Simulation summary

| compound | symmetry | case | theory | remark | result |
|---|---|---|---|---|---|
| hydroxylated monoclinic HfO2(-111), with 2.3 terminal OH, 2.3 bridging OH and 2.3 H2O per nm² | - | N atom (in C6H18N3Zr; bonded to 2 C and Zr, and to Hf of the surface) of the adsorbed product of the step O-H* + Zr(NMe2)4 → O-Zr(NMe2)3* + HNMe2, coverage 0.76 per nm² | r2SCAN on r2SCAN+rVV10 geometries | the product may have lower forms | Bader charge on N in the ground state -1.30 e; final-state partial charge on N from Bader analysis, including the charge of the core hole -1.22 e; gain in QTAIM electron population of the adsorbate due to the core hole (exaggerates the charge transfer) 0.20 |
| Y,Gd-codoped polar orthorhombic (Pca2_1) ZrO2 with Y on 3.12% and Gd on 3.12% of the cation sites and compensating vacancies on 1.56% of the O sites | - | 0 GPa, Zr30YGdO63 quasirandom supercell, single configuration | PBEsol | not checked against measurements | mean optical dielectric constant 5.43 |
| AlNb3 | Pm-3n, no. 223 | freestanding 1.5-nm-thick (100)-oriented thin film, 11-atomic-layer film, mixed Al–Nb termination at each surface | RPBE on rescaled r2SCAN geometries | functionals differ widely on its moments | max. site magnetic moment 0.00 μ_B |
| interstitial H in amorphous In-W-Zn oxide (In:W:Zn = 3:1:2) | - | 155-atom sample no. 5 | HSE06 (relaxed in HSE06) + transition-state theory with r2SCAN prefactors | a learned potential made the glass; the activation energy is too high, to judge by measurements on In-Ga-Zn oxides | log D (base 10, D in cm²/s) for the +1 charge state at 100 °C -17.9; log D (base 10, D in cm²/s) for the +1 charge state at 200 °C -14.5; log D (base 10, D in cm²/s) for the +1 charge state at 300 °C -12.3; log D (base 10, D in cm²/s) for the +1 charge state at 400 °C -10.8 |
| gas-phase protolysis MnCp2 + HCl → MnCpCl + CpH | - | - | r2SCAN-D4//ωB97X-D3(BJ) | the same calculation in ωB97M-V missed its lab check on activation energies; a ground state's spin is unsure; a lower saddle may exist | activation enthalpy at 298 K (from separated reactants, sextet path) -9.5 kJ/mol |
| rock-salt CaO with 2 Sr for Ca in 16 formula units | - | one quasi-random cell, stress-free, space group Fmmm | PBEsol | not checked against measurements | softest optical mode frequency at Γ (32 atoms per cell, LO-TO splitting not included) 136 1/cm; frequency of the highest zone-center optical mode (32 atoms per cell, no LO/TO splitting) 481 1/cm |
| Ti2CN | I4_1/amd, no. 141 | Cl interstitial migration, Cl on the C site with that atom kicked out in the ground state, along the fastest diffusion direction, [001] | r2SCAN + harmonic transition-state theory | not checked against measurements; the lowest interstitial has a host atom off its site, which may take a high barrier to reach; in the undisturbed crystal it would dissolve less, bind to vacancies much more strongly and perhaps move faster; the small cell strains the interstitial, raising its energy; the small cell strains the saddle, raising its energy; a lower path may have been missed; most of the impurity would be trapped at vacancies, so a measured diffusivity would be lower; reaching this path from the most stable site may cost more | base-10 logarithm of the diffusivity D (m²/s) at 100 °C -65.0; base-10 logarithm of the diffusivity D (m²/s) at 400 °C -39.3; base-10 logarithm of the diffusivity D (m²/s) at 800 °C -27.4; activation energy for diffusion from the Arrhenius slope at 400 °C 4.26 eV; log₁₀[D₀/(m² s⁻¹)] at 400 °C -7.4 |
| Al(N(CH3)2)3 on Al-terminated NiAl(100) | - | - | r2SCAN+rVV10//rev-vdW-DF2 | the same calculation in rev-vdW-DF2 missed its lab check | surface binding energy of the adsorbate, Eb (negative if bound) -3.63 eV; energy of formation from Al(s), CH4(g), NH3(g) and H2(g) 2.09 eV |
| monoclinic Ga2O3 | - | (Cl_{O}–N_{O}) defect complex, charge +1, spin 1/2, on the O site with 3 Ga at a mean 1.91 Å and the O site with 3 Ga at a mean 1.87 Å, about C1 symmetry, nucleus: Ga with 4 O at 1.82 to 1.88 Å, 3.4 Å from the atom with the most spin | PBEsol on HSE06 geometries | - | CQ(⁶⁹Ga) 17.5 MHz; integrated spin magnetization in the atom's Voronoi volume -0.001 electrons |
| AlRh | Pm-3m, no. 221 | Fe in solid solution, chemical potentials bounded by the elemental phases or spontaneous vacancy formation, competing compounds not considered | r2SCAN | this method missed its lab check; this route is in doubt | Q (V_Rh mechanism, equilibrium, Rh-rich, from the most stable site) 7.25 eV; Al-rich equilibrium activation enthalpy of diffusion via V_Rh, with its most stable site as the zero of energy 3.51 eV |
| silicon-rich hydrogenated amorphous silicon nitride (SiN:H) with 13% H (modelled as Si52N56H16) | - | reaction Si-Si + H2 → Si-H + H-Si of one molecule with one Si-Si bond, mean over 3 typical bonds | r2SCAN+rVV10 | barely checked against measurements; the glass is a bond-switching model; probably about 0.2 eV too low, to judge by coupled cluster on molecules; at some sites a higher saddle may lie on the way | barrier height ΔE‡ relative to the infinitely separated molecule and glass 2.41 eV; activation energy relative to the molecule's lowest-energy state next to the bond 1.91 eV |
| aqueous cleavage of the Sn-O bond of Sn(CH3)2(OH)-OSn(OH)2CH3 (a cluster model of a tin-oxo resist) by F⁻ | - | pathway with the entering group first bound to the metal, at 1 M etchant with 3 more explicit waters | r2SCAN-D4/SMD//B3LYP-D4 | this method missed its lab check; the change with temperature is unreliable; rough, as its top isn't a saddle; the metal has fewer neighbors than in many solids, so may react far more easily than its film; the metal may hold too few waters; ωB97M-V's barriers on metals are below measured ones; forms with a further bridge, which can be much lower, were left out | log10 of the Eyring rate constant per bond (s⁻¹) at 80 °C and 1 M etchant 8.9 |
| complex of one nitrogen vacancy and 2 hydrogen atoms near the interface of Si3N4 on the polar surfaces of Al0.25Ga0.75N | - | within Al0.25Ga0.75N at 1.4 Å from interface 1, formed by Si3N4 and the metal-polar (0001) surface of Al0.25Ga0.75N | r2SCAN | one site in one model; shallow levels aren't counted; the passivant doesn't stay bonded at the defect; its depth differs with its charge | thermodynamically stable charge state for EF at the Al0.25Ga0.75N valence band maximum 3 e; favored charge state under n-type-limit conditions, EF = EC of Al0.25Ga0.75N 1 e |
| NbSi2 | P6_222, no. 180 | C40-type, [2-1-10] tensile loading, transverse and shear stresses relaxed | r2SCAN | - | small-strain Young's modulus 343 GPa |
| 4H-SiC | - | (B_{C}–S_{C}) defect complex, 4H polytype, charge +1, Cs symmetry, atom: the defect's B, with 4 Si as neighbours | r2SCAN | - | ωE (stiffest axis, all other atoms clamped) 864 1/cm; single-atom vibrational frequency along the axis of intermediate stiffness with all other atoms frozen 817 1/cm; single-atom vibrational frequency in the softest direction with all other atoms frozen 769 1/cm |
| clean Al(111) | - | band of the C-C stretch of CH3 bonded to C (mixed with the C-C stretch of C bonded to three C and Ru; the lower in wavenumber of 2 such; one mode per cell) at the reacting site after the step Ru(dmbd)(CO)3 → Ru(dmbd)(CO)2* + CO* (dmbd = 2,3-dimethylbutadiene), 1.1 nm² surface cell | r2SCAN+rVV10 | not checked against measurements; the product may have lower forms | surface-normal component of the infrared intensity per cell 0.7 km/mol |
| two-Al-backed O dangling-bond trap near the amorphous Al2O3/single-layer MoS2 interface | - | 1.7 Å into the amorphous Al2O3 from interface 1, total charge 0, reaction: O-H + H′2 → O-H′ + HH′ | r2SCAN+rVV10 | one path at one site in one model; an end point may not be fully relaxed; the path dips below its start; not checked against measurements | reactant-state energy measured from the neutral passivated site and a gas-phase H2 molecule at infinite separation 0.16 eV |
| the reaction AlH(CH3)I* → AlH(CH3)* + I* on Al/Cu-terminated θ-CuAl2(101) | - | - | RPBE//rev-vdW-DF2 | the saddle has no imaginary mode on a rigid slab | barrier height from the adsorbed reactant to the transition state 0.06 eV; apparent activation barrier, referenced to the gas-phase reactant -0.84 eV |
| OH-terminated α-cristobalite SiO2(101) with 4.9 OH nm⁻² as single silanols | - | reaction O-GaEt2* + OH → O-GaEt(CH2CH2)* + H2O (hydrogen abstraction by a radical; following O-H* + GaEt3 → O-GaEt2* + C2H6; the grafted Ga is bonded to one O and one OH of the surface), cell area 1.63 nm² | HSE06-D3(BJ)//r2SCAN+rVV10 | - | calculated band gap of the thin slab before the reaction step (surface states included) 5.45 eV; top of the slab's occupied states referenced to vacuum before the step -6.72 eV; vacuum-aligned lowest empty level of the slab before the surface reaction -1.28 eV; calculated final-state band gap Eg of the thin slab (with surface states, without any gas-phase product) 3.00 eV; position of the slab's highest filled level on the vacuum scale following the reaction and release of any volatile product -4.64 eV; lowest unoccupied energy level of the product slab with respect to vacuum, without any gaseous by-product -1.64 eV |
| a-InGaZnO4 at a low density of 4.75 g/cm³ | - | O atom (bonded to 1 Ga and 2 Zn; 3.34 Å from the defect) at interstitial H (charge -1; as a hydroxyl; nearest metals In at 2.5 Å, Zn at 2.7 Å, Zn at 2.7 Å, In at 3.6 Å and Ga at 3.6 Å) | HSE06 on r2SCAN geometries | such values missed their lab check; a learned potential made the glass; metals trap two of the electrons, and in HSE06 such forms are almost never as stable as charge +1 | ¹⁷O quadrupole coupling constant (C_Q) -4.34 MHz |
| wurtzite ZnO | P63mc | Ag on Zn's site next to Li on Zn's site, charge -1, spin 1/2, about Cs symmetry, nucleus: Li with 4 O at 1.92 to 2.09 Å, part of the defect, 2.87 Å from the atom with the most spin | PBEsol on HSE06 geometries | - | ⁷Li Fermi contact coupling A_iso -0.73 MHz; lithium-7 axial hyperfine parameter (A∥ − a_iso)/2 0.84 MHz; ⁷Li quadrupolar coupling constant CQ -0.09 MHz; integrated spin magnetization in the atom's Voronoi volume 0.004 electrons |
| θ-Al2O3 | C2/m, no. 12 | (Mg_{Al}–N_{O}) defect complex, charge +1, spin 1/2, on the O site with 3 Al at a mean 1.83 Å and the Al site with 6 O at a mean 1.93 Å, about C1 symmetry, nucleus: Mg with 5 O at 1.94 to 2.08 Å, part of the defect, 2.75 Å from the atom with the most spin | DD-PBE0 on HSE06 geometries | the isotropic part lacks core polarization | ²⁵Mg isotropic hyperfine coupling constant 0.18 MHz; axial component b of the ²⁵Mg hyperfine tensor (A∥ = A_iso + 2b) -0.33 MHz |
| post-reactive complex for WH2F4 + BH3 → WH3F3 + BH2F (ligand exchange, gas phase) | - | singlet state | ωB97X-D3(BJ) | - | interatomic distance R(W-F) for the bond cleaved during the reaction 2.15 Å; Mayer bond order for the tungsten–fluorine bond that undergoes cleavage in the reaction 0.32; interatomic distance R(B-H) for the bond cleaved during the reaction 4.01 Å; Mayer bond order for the boron–hydrogen bond that undergoes cleavage in the reaction 0.00; W–H separation for the bond created by the reaction 1.68 Å; MBO of the W–H bond that forms in the reaction 0.93 |
| gas-phase silylation WH2Cp2 + SiHCl3 → WH(SiCl3)Cp2 + H2 | - | - | ωB97X-D3(BJ) | - | new W–Si bond length in the first product 2.47 Å; W–Si Mayer bond order in the first product (new bond) 0.98; Hirshfeld charge of W in the first product 0.15 e; r(H-H) for the newly formed bond in product 2 0.76 Å; Mayer bond order (MBO) of the H–H bond formed in the second product 1.00 |
| two-HF pathway for Si–O cleavage in the Si(OSiH3)3-OSiH3 model of SiO2 in aqueous solution | - | 3 extra explicit H2O, [preassociated etchant] = 1 M, associative mechanism | PBE0-D3(BJ)/SMD//B3LYP-D4 | this method missed its lab check | ΔG‡(25 °C, largest rise from reactants or any earlier minimum) 75.5 kJ mol⁻¹; log₁₀(k_TST/s⁻¹) per bond (25 °C, [preassociated etchant] = 1 M) -0.4 |
| GaSb(110) clean surface | - | neutral Al atom on Ga's site, 1.58 nm² supercell | RPBE//r2SCAN+rVV10 | r2SCAN+rVV10 missed its lab check | segregation energy, 6th atomic layer → first (top) atomic layer (negative = favourable) 0.20 eV; ΔE_seg from layer 6 to layer 2, negative when the atom prefers layer 2 -0.03 eV; ΔE_seg from layer 6 to layer 3, negative when the atom prefers layer 3 0.00 eV; segregation energy from the sixth to the fourth atomic layer, negative if favourable 0.00 eV |
| SiH2Cl adsorbate on the Co/Si-terminated CoSi(100) surface carrying 1.9 C2H5C5H4 per nm² | - | supercell area of 1.56 nm² | RPBE//rev-vdW-DF2 | the same calculation in rev-vdW-DF2 missed its lab check on clean surfaces; the clean surface's cell may differ in width | ΔE_ads relative to the clean surface (positive = weaker adsorption) 0.14 eV |
| monoclinic ZrO2 | - | Pb_{Zr} defect, total magnetic moment 0 μB for q = 0 and 1 μB for q = -1 | HISS | one charge is never the lowest (negative U); the host also self-traps holes; such values missed their lab check | Eem for hole capture at q = -1 (vertical, if radiative) 2.62 eV; vertical absorption energy for exciting a valence band electron to the defect at charge 0 5.18 eV |
| O vacancy near the o-Hf0.5Zr0.5O2(100)/a-Al2O3 interface | - | at a depth of 0.1 Å in amorphous Al2O3 from interface 2, with 2 Al, 1 Hf and 1 Zr nearest neighbors | TASK | one site in one model; a lower structure may be missing; the same calculation in HSE06 missed its lab check | effective electron correlation energy, U_eff, of the defect in charge state +1 -0.16 eV |
| hydroxylated (001) surface of anatase TiO2 with 4.7 terminal OH groups per nm² | - | surface O atom (bonded to H and Ti, and to Al of the adsorbate; donating an H bond to O; level with the adsorbate-free surface's top heavy atom) beside intact adsorbed AlMe2Cl, coverage = 0.78/nm2 | HSE06 ΔSCF on r2SCAN+rVV10 geometries | its lab check passed, but had no case like this; the real surface's full reconstruction is left out; at best metastable, as a reacted form is lower | O 1s binding energy (referenced to the vacuum level of the adsorbate-free surface, calibrated to one measured line) 537.05 eV; binding energy offset of the oxygen 1s photoemission peak from the substrate's own peak 1.30 eV |
| clean Ge(001)-(2×1) surface | - | band of the wag of SiH2 bonded to Ge and Si (mixed with the twist of SiH2 bonded to Ge and Si; rock of SiH3 bonded to Si; one mode per cell) at the reacting site after the step Si2H6(g) → Si2H5* + H* (at neighbouring atoms of two dimers in one row (bare Ge and bare Ge)), 2.6 nm² surface cell | PBEsol | not checked against measurements; the product may have lower forms | surface-normal component of the infrared intensity per cell 17 km/mol |
| single aluminum adatom on copper (100) subjected to 1.5% in-plane biaxial compression | - | - | transition-state theory on r2SCAN+rVV10 | not checked against measurements; the prefactor is assumed, and may be tenfold off | single-path rate of place exchange between adatom and surface atom at 25 °C 0.019 s⁻¹; single-path rate of place exchange between adatom and surface atom at 100 °C 16 s⁻¹; single-path rate of place exchange between adatom and surface atom at 250 °C 34000 s⁻¹; single-path rate of place exchange between adatom and surface atom at 400 °C 2.4e+06 s⁻¹ |